Calculated properties

MS-B86bl run on monoclinic SnHgAs2 (space group #8) (remark: doubtful: it includes the strain energy of another functional's geometry) finished: ΔHf = 0.00 eV per atom
SevenNet-0 (machine-learned potential) run on tetragonal Cs3TeO4F (space group #140) finished: ΔHf = -1.72 eV per atom
MACE-MPA-0 (machine-learned potential) run on cubic CoLa3O (space group #221) finished: K0 = 55 GPa
r2SCAN run on tetragonal Mn3Nb5 (space group #123) finished: density of states N(E) averaged over approximately EF ± 0.2 eV = 0.457 states/eV per atom